Sb₂SeTe₂ [R3m, No. 160], ultrathin sheet, 1 layer by HSE (remark: doubtful) → EA 4.50 eV
R8 Ge by optB86b-vdW → density of states N(E) averaged over approximately E_F ± 0.4 eV 0.147 states/eV per atom
quartz (SiO₂) [P3₁21, No. 152], Al-on-Si substitution, 1 in 9 by MACE-MPA-0 (machine-learned potential) → ΔE_sub 1.56 eV
Sn₂Se₃S, Ga-on-Sn substitution (next to 6 Se) in a sheet, 1 in 12 by GGA-PBE → ΔE_sub 0.68 eV
TiTaRu₄Al₂ [R3̄m, No. 166], (112̄0)-oriented surface, 10.7 Å film by GGA-PBEsol → density of states N(E) averaged over approximately E_F ± 0.2 eV 0.419 states/eV per atom
zinc-blende AlAs [F4̄3m, No. 216], Zn-on-Al substitution, 12.5% Zn by GGA-PBE → cell length a 5.732 angstrom, mean distance between the dopant and its 4 nearest neighbours 2.470 angstrom, atomic volume change ΔΩ/Ω_0 -0.229 %
Ti2CGe MAX phase [P63/mmc], V substituting for Ti, 1 in 16 by vdW-DF-C09 → density of states N(E) averaged over approximately E_F ± 0.4 eV 0.448 states/eV per atom
MgSe2O5 [Pbcn] by r²SCAN → cell length a 6.826 angstrom, unit cell dimension b 10.38 angstrom, c lattice constant 6.014 angstrom
Pb₂SnHfO₆ [P4mm, No. 99] by GGA-PBEsol → V/N 13.9 Å3/atom
VAl [P4/mmm], (110) surface, 11.3 Å film by GGA-PBEsol → vacuum work function 4.34 eV
SnHfO₄ [Cmmm, No. 65] by HSE06@PBE → calculated energy band gap 4.20 eV
Al₂PAs [P3m1, No. 156], (112̄0)-oriented surface, 11.9 Å film by vdW-DF-C09 (remark: doubtful: it includes the strain energy of another functional's geometry) → γ_surf 0.98 J/m2